Computed values

Formula  Symmetry  Case  Method  Remark  Result
CaPtZn3  Cmcm  (110) surface, 20.5 Å film  r²SCAN+SOC  -  WF 4.0 eV
Ti3Cr2Si3  P63/mcm, No. 193  Nb on the Ti site, 1 of 12 replaced  DFT (PBEsol)  -  density of states within about 0.4 eV of the Fermi energy 0.808 states/eV per atom
Hf4ZrS8Te2  -  P on the S site (site 2 of 4) in a sheet, 1 of 24 replaced  HSE06 hybrid DFT  doubtful  substitution energy 2.1 eV
Ga3Al2N2As3  R3m, No. 160  (11-20) slab, 5.5 Å thick film  r2SCAN meta-GGA  -  surface energy 0.5 J m-2
Hf2Ti2P5  C2/m, No. 12  -  r2SCAN meta-GGA  -  mean interatomic distance between titanium and its 6 nearest neighbouring atoms 2.522 Å; mean interatomic distance between hafnium and its 6 nearest neighbouring atoms 2.573 Å
W3MoCr2  P4/mmm, No. 123  -  vdW-DF2  -  computed energy band gap 0.0 eV
YbCuSb2  -  (100) film, about 13 Å thick, with Lu for the outermost Yb  HSE06 hybrid DFT  -  WF 4.3 eV
Ti3Zn2N  P4132  (001) surface, 6.8 Å film  HSE06 hybrid DFT  -  WF 3.7 eV
Sr2LaRh  Cm, No. 8  -  r²SCAN+SOC  -  density of states within about 0.4 eV of the Fermi energy 0.780 states/eV per atom
MgScAu2Si2  Amm2, No. 38  Ge on the Si site, 1 of 8 replaced  HSE06 hybrid DFT  -  substitution energy 0.1 eV
Au5Ag6Ga  Immm, No. 71  (001) slab, 11.9 Å thick film  r2SCAN meta-GGA  -  density of states within about 0.2 eV of the Fermi energy 0.294 states/eV per atom
TiNi2Al5  -  film with its surfaces parallel to the (100) planes, thickness t ≈ 8 Å (ordered-cell indices)  HSE06 hybrid DFT  -  WF 4.5 eV